titanium silicon carbide in P6<sub>3</sub>/mmc, V<sub>Ti</sub><sup>0</sup> defect, the lowest of the inequivalent Ti sites, reconstructed, with one Si atom moved from its own site to a site of Ti, removed Ti referred to the pure element by r²SCAN+rVV10 on rescaled r²SCAN geometries (remark: not checked against measurements) -> defect formation enthalpy ΔH<sub>f</sub> 5.08 eV
gaseous MoO2(NH2)(iPr-amd), name: amido(N,N'-diisopropylacetamidinato)dioxomolybdenum by ωB97M-V//ωB97X-D3(BJ) -> N 2p character of the orbital vacated on vertical ionization 84 %, C 2p character of the orbital vacated on vertical ionization 9 %, r<sub>rms</sub> of the orbital vacated on vertical ionisation 1.9 angstrom
β-Si3N4 in P63/m, C on Si's site next to Ge on Si's site, net spin 0 μB at charge -2 and 1 μB at charge -3, in a metastable form at charge -2 by r²SCAN (remark: one charge is never the lowest (negative U); from an extrapolated curve; such values missed their lab check) -> energy released on relaxing charge state -3 from the equilibrium geometry of charge state -2 to its own 2.72 eV
CH<sub>3</sub>CH<sub>2</sub>CH<sub>3</sub>* dissociation to CH<sub>3</sub>CH<sub>2</sub>CH<sub>2</sub>* + H* at the (100) surface of rhodium by rev-vdW-DF2 (remark: not checked against measurements) -> reaction energy for separately adsorbed reactants and products -0.05 eV
gaseous NbO2F, name: fluorodioxoniobium by binary-encounter-Bethe (BEB) theory on G0W0 levels//ωB97X-D3(BJ) (remark: not checked against measurements) -> electron-impact ionisation rate coefficient for Maxwellian electrons at kT = 2 eV 1e-16 m³/s, electron-impact ionisation rate coefficient for Maxwellian electrons at kT = 3 eV 1.1e-15 m³/s, electron-impact ionisation rate coefficient for Maxwellian electrons at kT = 5 eV 8.6e-15 m³/s, electron-impact ionisation rate coefficient for Maxwellian electrons at kT = 10 eV 5.1e-14 m³/s
monolayer MoSe2, etch step ClF3(g) → ClF2 (near the surface, with no covalent bond to it) + F (on 1 Se), where the ClF2 is held as an anion (ClF3 breaking its Cl-F bond), 1.51 nm² cell by HSE06-D3(BJ)//r²SCAN+rVV10 (remark: its k-points omit Γ, so the gap may be too wide) -> calculated energy gap E<sub>g</sub> of the thin slab with its surface states prior to the reaction 2.01 eV, highest occupied level of the slab relative to the vacuum level before reaction -5.75 eV, slab conduction band minimum (CBM) including surface states, relative to vacuum, before reaction -3.74 eV, calculated E<sub>g</sub> of the thin slab at the TS, surface states included 0.80 eV, calculated E<sub>g</sub> of the thin slab with adsorbed products, surface states included 1.64 eV
the reaction Ni(tmeda)Cl* + AlH(CH3)2Cl* → Ni(tmeda)(CH3)Cl* + AlH(CH3)Cl* on Al-terminated Ni2Al3(10-11), tmeda: tetramethylethylenediamine by harmonic transition-state theory on optB88-vdW//rev-vdW-DF2 (remark: the same calculation in rev-vdW-DF2 missed its lab check on barriers; the barrier may be far too high, as the path may not begin at the reactant's lowest pose) -> 200 °C forward rate constant per site at unit coverages, log10(k/s⁻¹) -6.8, 300 °C forward rate constant per site at unit coverages, log10(k/s⁻¹) -3.3, 400 °C forward rate constant per site at unit coverages, log10(k/s⁻¹) -0.9
amorphous form of In<sub>2</sub>O<sub>3</sub>, O atom (of a hydroxyl; neighbours In at 2.14 Å (which has 5 O), In at 2.28 Å (5 O), In at 2.34 Å (6 O); H at 1.027 Å; 1.03 Å from the defect) at interstitial H (charge +1; as a hydroxyl; nearest metals In at 2.6 Å, In at 2.7 Å, In at 2.7 Å, In at 2.9 Å and In at 2.9 Å), 1 eV broadening, energy scale calibrated to ZnO's measured peak by r²SCAN with a full core hole (remark: such values missed their lab check; a learned potential made the glass) -> leading-edge position of the O K-edge XAS at σ<sub>abs</sub> = 0.25 Mb 533.09 eV, spectral centroid E<sub>c</sub> of the oxygen K-edge absorption in the range 528 to 548 eV 539.33 eV, photon energy of the 1st of 2 absorption maxima at the oxygen K edge 534.7 eV, O K-edge XAS peak position (peak 2 of 2) 539.6 eV
gaseous Al(iBu)3, name: triisobutylaluminium (TIBA) by G0W0@ωB97X-D3(BJ)//ωB97X-D3(BJ) (remark: not checked against measurements) -> negative of the energy of occupied level 2 relative to vacuum, counted from the highest, degenerate levels grouped 11.5 eV, negative of the energy of occupied level 3 relative to vacuum, counted from the highest, degenerate levels grouped 11.6 eV, negative of the energy of occupied level 4 relative to vacuum, counted from the highest, degenerate levels grouped 12.3 eV, negative of the energy of occupied level 5 relative to vacuum, counted from the highest, degenerate levels grouped 12.6 eV, negative of the energy of occupied level 6 relative to vacuum, counted from the highest, degenerate levels grouped 13.2 eV, negative of the energy of occupied level 7 relative to vacuum, counted from the highest, degenerate levels grouped 13.6 eV
gaseous AlCl3(py), name: trichloro(pyridine)aluminium by binary-encounter-Bethe (BEB) theory on G0W0 levels//ωB97X-D3(BJ) (remark: not checked against measurements) -> electron-impact ionisation rate coefficient for Maxwellian electrons at kT = 2 eV 5.1e-16 m³/s, electron-impact ionisation rate coefficient for Maxwellian electrons at kT = 3 eV 4.8e-15 m³/s, electron-impact ionisation rate coefficient for Maxwellian electrons at kT = 5 eV 3.3e-14 m³/s, electron-impact ionisation rate coefficient for Maxwellian electrons at kT = 10 eV 1.8e-13 m³/s
germanium, nearest-neighbor O<sub>i</sub>–P<sub>Ge</sub> pair, at the measured lattice, charge +1, Cs symmetry, local vibrational mode: the highest of 4, shared by the defect's O and P by r²SCAN -> harmonic wavenumber shift Δν on substituting ¹⁸O for ¹⁶O at the defect's oxygen site -42.7 cm-1
SiH2Br2 adsorbed on Sc/Si-terminated ScSi(010) (axes c < a < b) by r²SCAN+rVV10//rev-vdW-DF2 (remark: the same calculation in rev-vdW-DF2 missed its lab check on binding energies; an adsorbate has partly split; some starts fell apart, so it may be short-lived) -> harmonic Gibbs free energy of adsorption at 10 Pa and 200 °C -2.03 eV, harmonic Gibbs free energy of adsorption at 10 Pa and 300 °C -1.79 eV, harmonic Gibbs free energy of adsorption at 10 Pa and 400 °C -1.55 eV
Mg at a Σ = 19 (116)[1-10] symmetric tilt GB in body-centred cubic Mo, substituting for Mo 1.6 Å from the boundary plane, one solute atom per 0.61 nm² by r²SCAN (remark: this method missed its lab check) -> E<sub>seg</sub> vs. substitutional solute in bulk Mo (E<sub>seg</sub> < 0: segregation favored) -0.87 eV
polar Pca2₁ HfO<sub>2</sub> with cation-site fractions of 6.25% Ca and 6.25% W, stress-free, one quasi-random Hf28Ca2W2O64 cell, uniform polarization reversal through the tetragonal structure by r²SCAN (remark: not checked against measurements) -> activation barrier for ferroelectric switching 45.1 meV per formula unit, reaction energy of polarization switching, E<sub>final</sub> − E<sub>initial</sub>, without dopant rearrangement -9.1 meV per formula unit, P<sub>s</sub> along c (ΔP/2) 50.9 μC/cm2
Si-substituted GaP (F-43m, Ga-site dopant fraction 6.25%, dopant concentration 1.5×10²¹ cm⁻³), periodic array of neutral dopants, at the undoped r2SCAN lattice by r²SCAN (remark: not checked against measurements) -> change in the Fermi level's height above the CBM on including SOC (rigid bands of the undoped host filled with as many electrons) 0.000 eV
polar Pca2₁ Hf<sub>0.5</sub>Zr<sub>0.5</sub>O<sub>2</sub> with cation-site fractions of 6.25% Sr and 12.5% Nb, stress-free, one quasi-random Hf13Zr13Nb4Sr2O64 cell, uniform polarization reversal with oxygen crossing the cation planes, through Pbcm by HSE06 on r²SCAN+rVV10 geometries (remark: not checked against measurements) -> activation barrier for ferroelectric switching 149.7 meV per formula unit
GaN with dual cation substitution by Mg (12.5%) and Mo (4.17%) in the layered-hexagonal (h-BN-type) phase, layers held planar, stress-free, one quasi-random Ga40Mg6Mo2N48 cell by r²SCAN (remark: the same calculation in HSE06 missed its lab check) -> calculated band gap (counting any defect levels) 1.06 eV
CuAu-ordered GaAlAs2 in P-4m2, Ir on Ga's site, an ordered alloy by r²SCAN -> iridium Bader net charge at a total defect charge of +2 -0.19 e, iridium Bader net charge at a total defect charge of +1 -0.20 e
amorphous In-Ga-Zn oxide (In:Ga:Zn = 3:1:1), O atom (bonded to 3 In and 1 Zn; 3.37 Å from the defect) at interstitial H (charge +1; as a hydroxyl; nearest metals In at 2.5 Å, Ga at 2.6 Å, In at 2.7 Å, In at 2.7 Å and In at 2.7 Å) by HSE06 on r²SCAN geometries (remark: such values missed their lab check; a learned potential made the glass) -> C_Q(¹⁷O) -1.31 MHz
amorphous indium gallium zinc oxide with an atomic ratio of In:Ga:Zn = 2:1:2, In atom (bonded to 5 O; 2.85 Å from the defect) at interstitial H (charge -1; as a hydroxyl; nearest metals Zn at 2.5 Å, In at 2.8 Å, In at 3.0 Å, In at 3.1 Å and Zn at 3.2 Å) by r²SCAN (remark: not checked against measurements; a learned potential made the glass; metals trap two of the electrons, and in HSE06 such forms are almost never as stable as charge +1; without the cell's charged background, about 0.2 eV higher per unit of positive charge; with the core hole its sign may differ) -> ΔE<sub>B</sub>(In 1s, initial state) with respect to the pristine-film In average -0.09 eV, In 1s BE shift (initial state only, same atom, defective minus pristine) 0.15 eV
amorphous form of Ga<sub>2</sub>O<sub>3</sub>, O atom (bonded to 3 Ga at 1.78 to 1.96 Å), defect-free, quenched sample 5 by LAK on r²SCAN geometries (remark: such values missed their lab check; a learned potential made the glass) -> C_Q(¹⁷O) 4.43 MHz
rhombohedral LAO, Fe<sub>Al</sub> defect, in its lowest form at each charge by DD-r²SCAN (remark: rough, as the host's stress is far from linear; the spin is unsure; the supercell may bias an open shell's anisotropy; not checked against measurements) -> dΔE_f/dε for (001) in-plane biaxial strain (positive in tension), q = +1, ε<sub>F</sub> = 0 at the VBM -1 meV/%, minimum ∂E<sub>form</sub>/∂ε over orientations, uniaxial tension along [100] with lateral relaxation, charge state +1, Fermi level at E<sub>v</sub> -1 meV/%, strain coefficient of the formation energy (tension positive) for uniaxial loading along [100] with free lateral relaxation, most positive over orientations, charge +1, Fermi level at E<sub>V</sub> 1 meV/%
amorphous indium gallium zinc oxide with an atomic ratio of In:Ga:Zn = 2:3:1, O atom (bonded to 3 In and 1 Zn; 3.81 Å from the defect) at an O vacancy holding one H (charge +1; as H on metal; the missing O was bonded to 3 In and 1 Ga; nearest metals In at 2.3 Å, In at 2.4 Å, Ga at 2.4 Å, In at 2.5 Å and Ga at 2.8 Å) by r²SCAN (remark: not checked against measurements; a learned potential made the glass; without the cell's charged background, about 0.2 eV higher per unit of positive charge; with the core hole its sign may differ) -> ΔE<sub>B</sub>(O 1s, initial state) with respect to the pristine-film O average -0.02 eV, O 1s BE shift (initial state only, same atom, defective minus pristine) -0.03 eV
titanium diboride in P6/mmm, Au<sub>Ti</sub> defect by r²SCAN -> Au Bader charge -0.04 e, magnetic moment on the Au atom 0 μ_B, V<sub>rel</sub> 5.9 Å³, shortest Au-B interatomic distance 2.45 angstrom, shortest Au-Ti interatomic distance 3.01 angstrom